DFT results

GaN (P63mc) with Mn on 2.78% of the Ga sites (1.2×10²¹ cm⁻³), periodic array of neutral dopants, at the undoped r2SCAN lattice, site symmetry 3m, no spin-orbit coupling
functional: TASK on r²SCAN geometries
remark: not checked against measurements; the valence band edge is ill-defined
calculated mean energy of the majority-spin Mn d level in the gap above the valence band edge: 0.86 eV
calculated bottom edge of the Mn d level (majority spin) in the gap relative to the VBM: 0.63 eV
calculated top of the majority-spin-channel Mn d defect band in the gap, referenced to the VBM: 1.12 eV
majority-spin in-gap Mn d level occupation: 68 %
share on Mn of the majority-spin Mn d level in the gap: 49 %

heavily manganese-doped SiGe (F-43m, 1.5×10²¹ dopant atoms/cm³ on 6.25% of the germanium sites), ordered alloy, periodic array of neutral dopants, at the undoped r2SCAN lattice, no spin-orbit coupling
functional: LAK on r²SCAN geometries
remark: not checked against measurements; its carriers are neither clearly free nor bound; the valence band edge is ill-defined
calculated mean energy of the majority-spin Mn d level in the gap above the valence band edge: 0.090 eV
calculated bottom edge of the Mn d level (majority spin) in the gap relative to the VBM: -0.13 eV
calculated top of the majority-spin-channel Mn d defect band in the gap, referenced to the VBM: 0.46 eV
majority-spin in-gap Mn d level occupation: 57 %
share on Mn of the majority-spin Mn d level in the gap: 33 %